Calculated properties

compound	space group	case	method	remark	result
bare CoSi2(111), ending in a Si-Co-Si trilayer	-	O atom (bonded to C, and to Si of the surface; O-C 1.39 Å, O-surface Si 1.75 Å) of intact adsorbed W(CO)6, coverage 0.91 per nm²	r²SCAN on r²SCAN+rVV10 geometries	partly dissociated, with a bond stretched by over 18%; at best metastable, as a reacted form is lower	ground-state Bader charge of O -1.32 e; final-state Bader charge of O, including the core-hole charge -0.83 e; change in adsorbate Bader electron population from the ground state to the core-hole state (overestimates electron transfer) 0.73
gaseous MoSF4⁻	-	doublet, anion of: tetrafluorosulfidomolybdenum	ωB97X-D3(BJ)	-	stockholder (Hirshfeld) charge on Mo 0.70 e; stockholder (Hirshfeld) charge on S -0.36 e; Hirshfeld partial charge on each fluorine atom -0.34 e; Hirshfeld spin population on the Mo atom 0.88; Hirshfeld spin population on the S atom -0.07; unpaired spin population on each fluorine from Hirshfeld analysis 0.05
non-crystalline In–Ga–Zn oxide with [In]:[Ga]:[Zn] = 1:1:4	-	O atom (bonded to 4 Zn at 1.94 to 2.05 Å), defect-free quenched configuration #4	r2SCAN	such values missed their lab check; a learned potential made the glass	C_Q(¹⁷O) 3.84 MHz; EFG tensor asymmetry 0.72
clean Ru(0001) single-crystal surface	-	ordered monolayer of the alcohol C12H26O (R-OH → RO* + ½ H2, R = dodecyl), surface density 5.29 molecules per nm², 1 in each cell	rev-vdW-DF2	this kind of calculation missed its lab check; such changes were mostly too negative	coating-induced work function change -2.20 eV
tetragonal La3 N6 Ta2	I4/mmm	r2SCAN-optimized geometry	r²SCAN + Boltzmann transport with a constant mean free path	this method missed its lab check; so anisotropic that a polycrystal's value can lie far from the mean; numerically unsure, as it hardly conducts in one direction	low-field ordinary Hall constant at 295 K for a field applied along the a direction (positive if hole-like) -35.9 ×10⁻¹⁰ m³/C; normal Hall coefficient at 295 K in a weak magnetic field parallel to c (negative for n-type conduction) -12.9 ×10⁻¹⁰ m³/C; directional mean of the ordinary Hall coefficient for ω_cτ ≪ 1 at 295 K (R_H < 0 for electrons) -28.2 ×10⁻¹⁰ m³/C
Co on the Ni site at the (110) twin boundary in MnP-type NiSi	-	replacing Ni at the most compressed boundary site, coverage of one solute atom per 0.68 nm²	r2SCAN	not checked against measurements	E_seg vs. substitutional solute in bulk NiSi (E_seg < 0: segregation favored) -0.01 eV
elementary step (CH3)2NNH2* + O* → CH3N(CH2)NH2* + OH* on W(110)	-	-	optB88-vdW//rev-vdW-DF2	the same calculation in rev-vdW-DF2 missed its lab check	transition-state energy relative to the separately adsorbed reactants 1.48 eV
bare Cu(111)	-	surface Cu atom (bonded to 9 Cu, and to F of the adsorbate; level with the adsorbate-free surface's top heavy atom; one of 3 alike) beside reacted FNO (split into F (on Cu) and NO (on Cu)), coverage 1.14 per nm²	r²SCAN on r²SCAN+rVV10 geometries	other products may be lower	ground-state Bader charge of Cu 0.18 e; final-state Bader charge of Cu, including the core-hole charge 0.68 e
bilayer of MoSSe (Se-Mo-S from the bottom) on MoSe2 with its upper layer shifted 5/6 of the cell's long diagonal from AbA AbA stacking	-	sites lettered from the bottom, anions in capitals, strained to a common lattice, AbA BcB is at 1/3	r²SCAN+rVV10	not checked against measurements	energy difference ΔE with respect to the AbA BcB stacking order 42.03 meV per unit cell; interlayer separation measured between the facing planes of atoms 3.628 Å; potential step (top vacuum minus bottom vacuum) -719.4 mV
free-standing (01-11) film of 6 cation layers cut from hexagonal (P-3m1) La2O3	-	planes indexed in a 3.9 × 3.9 × 6.1 Å lattice, (2×1) surface mesh, loading of 5 H2O/55 Å² on each face	LDA on r²SCAN+rVV10 geometries	the same calculation in r2SCAN+rVV10 missed its lab check	surface energy γ (mean of both faces, relative to the crystal and free H2O at 0 K) -1.21 J m⁻²; average adsorption energy E_ads per H2O molecule, referenced to the clean slab (negative if favourable) -1.408 eV
amorphous Ta2O5 with 4.7 OH per nm²	-	reaction O-H* + HfCp2Cl2 → O-Hf(C5H5)Cl2* + CpH (HfCp2Cl2 = dichlorobis(cyclopentadienyl)hafnium), 1.27 nm² cell	rev-vdW-DF2//r²SCAN+rVV10	not checked against measurements; one patch of a glass that a learned potential made; the slab has a lower form	adsorbed-product state energy with respect to the isolated reactants -1.25 eV; energy of the separated products relative to the separated reactants -0.73 eV; energy of desorption of the volatile product 0.52 eV
clean (110)-oriented NiAl surface	-	O atom (bonded to H and C) of intact adsorbed EtCOOH, adsorption density 1.08 nm⁻²	RPBE ΔSCF on r²SCAN+rVV10 geometries	its lab check passed, but had no case like this	binding energy of the O 1s photoemission line (zero at the Fermi level, calibrated using one measured line) 533.57 eV
tetragonal (P42/nmc) ZrO2 with Ni on 9.38% of the cation sites and compensating vacancies on 4.69% of the O sites	-	stress-free, one quasi-random Zr29Ni3O61 cell	HSE06	not checked against measurements; the tetragonal cell is distorted, and is tetragonal only on average	calculated E_gap (counting any defect levels) 4.38 eV
gaseous RhCp(vtms)(CO)	-	vtms: vinyltrimethylsilane	ωB97M-V//PBE0-D3(BJ)	-	electronic ground-state spin multiplicity 1
the aqueous cleavage of the Si-Si bond of SiH(SiH3)2-SiH3 (a cluster model of silicon) by F⁻	-	3 further explicit waters, etchant at 1 mol/L, direct path with no adduct	PBE0-D3(BJ)/SMD//B3LYP-D4	this method missed its lab check	Gibbs energy of activation at 25 °C taken as the largest increase from the reactants or any preceding minimum 129.6 kJ mol⁻¹; decadic logarithm of the Eyring–Polanyi rate per bond in s⁻¹ at 25 °C with etchant at 1 mol dm⁻³ -9.9
Q³ α-cristobalite SiO2(101) surface (4.9 SiOH nm⁻²)	-	band of the antisymmetric C-H stretch of CH3 bonded to N (the lower in wavenumber of 2 such; 2 modes per cell) at the reacting site after the step O-H* + SiMe2(NMe2)2 → O-SiMe2(NMe2)* + HNMe2, cell covering 1.6 square nanometres	r²SCAN+rVV10	the product may have lower forms	average bond length for the stretching mode 1.096 Å; Cartesian harmonic force constant k coupling the two atoms along their bond 29.0 eV/Å²
dimerized Si(100) (2×1) with a single Cl chemisorbed on every dimer atom	-	one impact of a neutral 15 eV Ar atom, incident along the normal, aimed at a point 0.1 Å from the highest atom, which is Cl, on a line that passes 0.10 Å from Cl 1.9 Å above the top and 0.67 Å from Si at the top, slab at 0 K, at the moment of the greatest force on the projectile	r2SCAN	not checked against measurements; one trajectory, not a mean	potential energy referenced to the undisturbed surface and a distant projectile 8.42 eV
amorphous In-Ga-Zn oxide (In:Ga:Zn = 1:1:2)	-	O atom (bonded to 1 Ga and 2 Zn; 3.10 Å from the defect) at an O vacancy (charge +2; the missing O was bonded to 1 In, 1 Ga and 2 Zn; nearest metals Zn at 1.7 Å, In at 2.3 Å, Ga at 2.5 Å, Zn at 3.1 Å and Zn at 3.3 Å)	HSE06 on r²SCAN geometries	such values missed their lab check; a learned potential made the glass; includes a lasting rearrangement of the glass	C_Q(¹⁷O) 6.24 MHz
baddeleyite-type HfO2	-	Co interstitial defect, ground-state configuration in each charge state	r2SCAN	not checked against measurements	relaxation volume at charge +3, Fermi level at the top of the valence band 6.6 Å3; Ω_rel for q = +3 with E_F at the conduction-band minimum 9.2 Å3
a-Si3N4 with 4.3 NH2/nm² and 4.3 NH/nm²	-	reaction N-H* + HfCl4 → N-HfCl3* + HCl at a full inhibitor layer of benzenethiol (bound by PhSH + NH2* → C6H5S* + NH3; 3.4 per nm²), less one molecule per cell,, supercell area 1.16 nm², p_gas = 10 Pa	transition-state theory on r²SCAN+rVV10	not checked against measurements; its edge-sharing tetrahedra may be unusually reactive; one patch of a glass that a learned potential made; the slab has a lower form; with estimated vibrations	Arrhenius parameter E_a for the rate constant from the adsorbed state at 250 °C 1.52 eV; log₁₀ of the Arrhenius prefactor for the surface reaction starting from the adsorbed state, in s⁻¹, at 250 °C 13.1; log10(k/s⁻¹) from the adsorbed state at 250 °C -1.5; log10(k_rev/s⁻¹) at 250 °C 7.2; Arrhenius-form activation energy for release of the gaseous product from the surface at 250 °C 0.40 eV; log10(ν_des / s⁻¹) of the gaseous product at 250 °C 15.8
aqueous equilibrium [Sc(H2O)7]³⁺ + Cl⁻ ⇌ [ScCl(H2O)7]²⁺	-	-	LC-ωPBE-D3(BJ)/SMD//B3LYP-D4 with no outer waters	the same calculation in ωB97M-V/SMD missed its lab check; the method's mean absolute error on like measurements is 8.8 log units	log10 of the association constant at 25 °C 5.9
two-atom system of uncharged Ca and Bi in free space	-	lowest-energy state found, with respect to the isolated atoms	scalar-relativistic ωB97M-V	not checked against measurements; lacks spin-orbit coupling, which matters here	pair interaction energy at an interatomic distance of 1.8 Å 10.77 eV; pair interaction energy at an interatomic distance of 2 Å 4.986 eV; pair interaction energy at an interatomic distance of 2.2 Å 2.070 eV; pair interaction energy at an interatomic distance of 2.4 Å 0.486 eV; pair interaction energy at an interatomic distance of 2.6 Å -0.354 eV
monoclinic (P21/c) ZrO2 with Mg on 6.25% of the cation sites and compensating vacancies on 3.12% of the O sites	-	stress-free, one quasi-random Zr30Mg2O62 cell	LDA	-	direction-averaged clamped-strain static permittivity 18.5; lowest principal static dielectric constant at constant strain 16.0; intermediate principal clamped static permittivity ε^S 19.2; highest principal component of the static clamped-strain permittivity 20.3
gaseous ScH(OMe)2	-	name: hydridodimethoxoscandium	ωB97X-D3(BJ)	-	stockholder (Hirshfeld) charge on Sc 0.77 e; Hirshfeld charge of the lone H atom attached to the central Sc atom -0.25 e; Hirshfeld partial charge of each methoxide ligand -0.26 e